[r²SCAN+rVV10] Zn3ZrS5 (Pmn21), spin polarisation off: calculated density = 4.07 g/cc, E_coh per atom = 4.15 eV atom⁻¹
[DFT (r2SCAN)] CuAl2PN4(110) slab (Pmn21): surface energy σ = 1.8 J/m²
[DFT (r2SCAN)] K2ReCl2F4 (P21/m): average volume per atom = 26 A^3/atom
[DFT (r2SCAN)] Mn3B2 (Cmmm): shear elastic modulus = 138 GPa, E-modulus = 311 GPa
[hybrid DFT (HSE06)] LiHg2InS4 (I-42m): calculated band gap = 1.8 eV
[r²SCAN+rVV10] BiGeSe4 (Pbcn): calculated density = 5.96 g/cc, signed distance to the hull of all other phases (positive above) = 17 meV/atom, E_coh per atom = 3.22 eV atom⁻¹
[r²SCAN+rVV10] Al3NTe3 (C2221): magnetic moment per atom = 0.0 Bohr magnetons per atom
[DFT (r2SCAN)] Hf2Ta4VW6 (R-3m): calculated band gap = 0.0 eV
[DFT (r2SCAN)] Ti2TaC (C2/m): average volume per atom = 14 A^3/atom
[r²SCAN+rVV10] NiGa2Nb8Te8 (I222): average volume per atom = 25 A^3/atom
[DFT (r2SCAN)] AuRuO2 (Pmn21): calculated density = 10.95 g/cc, signed distance to the hull of all other phases (positive above) = 61 meV/atom, E_coh per atom = 4.68 eV atom⁻¹, density of states at the Fermi energy = 0.37 per eV per atom
[DFT (r2SCAN)] PdHf2O6 (R-3m): calculated density = 7.88 g/cc, signed distance to the hull of all other phases (positive above) = 218 meV/atom, E_coh per atom = 6.23 eV atom⁻¹
[DFT (r2SCAN)] MoAl5 (P6322), (21-30) surface: E_vac − EF = 4.2 eV
[DFT (r2SCAN)] AlB (P-3m1): average volume per atom = 11 A^3/atom
[r²SCAN+rVV10] Cr2RuS5 (P63/mmc): calculated density = 4.20 g/cc, signed distance to the hull of all other phases (positive above) = 215 meV/atom, E_coh per atom = 4.42 eV atom⁻¹, density of states at the Fermi energy = 0.05 per eV per atom
[r²SCAN+rVV10] Mn2TiGe (Fm-3m), (210) surface: surface energy σ = 1.8 J/m²